PBEsol+DMFT predicts that V2Si (I4/mcm) has a largest lasting moment of a d shell in the paramagnet of 0.282 μB, a largest instantaneous moment of a d shell of 1.907 μB and a mass enhancement of the quasiparticles of 1.335.

DFT (r2SCAN) predicts that Th4N2Sb2SO (C222, No. 21) has a calculated band gap of 0.6 eV.

DFT-PBEsol predicts that MgHgBeS3 (P3m1) (remark: doubtful) has a static permittivity of 12.

hybrid DFT (HSE06) gives PbSrInSbO6 (F-43m) (on the lattice of PbSrBiSbO6) a calculated band gap of 1.9 eV.

DFT-PBEsol predicts that SiNi3Ge2 (P3m1, No. 156) has an energy of formation of -0.2 eV per atom.

DFT (r2SCAN) gives HgZn3Se2Te2 (Amm2, No. 38) an onset of strong absorption (10 per μm) of 2.288 eV, a reflectance at 589 nm of 28.11 %, a refractive index at 589 nm of 3.221, an extinction coefficient at 589 nm of 0.323, a refractive index at 193 nm of 1.928 and an extinction coefficient at 193 nm of 2.075.

DFT (r2SCAN) predicts that Be2Cd3SSe4 (I-4m2) has a bulk modulus of 64 GPa.

TPSS predicts that Al4Pt2Mg3 (C2/m, No. 12) has a density of states within about 0.2 eV of the Fermi level of 0.298 states/eV per atom.